DFT results

We ran r2SCAN+rVV10 on one Ta atom on free-standing monolayer 1H-WS2 with O in place of one S of the upper face (where it lands from below) (remark: this method missed its lab check) and found that its height relative to the layer mid-plane (negative below) is -3.08 Å. When individual Ta atom on a free-standing 1H-MoSe2 monolayer in which O occupies one Se site of the upper Se plane (in its adsorbed configuration, reached from the upper face) is calculated with r2SCAN+rVV10 (remark: this method missed its lab check; the atom pulls one of the sheet's from its place), the height relative to the layer mid-plane (negative below) is 2.00 Å. We ran r2SCAN+rVV10 on one Mo atom on free-standing monolayer h-BN with a 21.8° tilt boundary of pentagons and heptagons, with N-N bonds (where it lands from below) (remark: this method missed its lab check) and found that its height relative to the layer mid-plane (negative below) is -2.92 Å. We ran r2SCAN+rVV10 on GaS monolayer, free-standing, with one top-side S point vacancy and one K atom (in its adsorbed configuration, reached from the upper face) (remark: this method missed its lab check) and found that its height relative to the layer mid-plane (negative below) is 4.27 Å.